Computed values

Formula; System; Method; Remark; F 1s BE (vs. E_vac of the adsorbate-free surface, one-point calibration to experiment) [eV]
bare (001) surface of monoclinic HfO2; "F atom (bonded to Si, and to Hf of the surface; F-Si 1.71 Å, F-surface Hf 2.20 Å) of intact adsorbed SiF4, adsorbed at an areal density of 0.95/nm²"; HSE06 ΔSCF on r²SCAN+rVV10 geometries; "its lab check passed, but had no case like this; the surface is metastable, as it has a lower form; at best metastable, as a reacted form is lower; a bond of the surface opens"; 693.12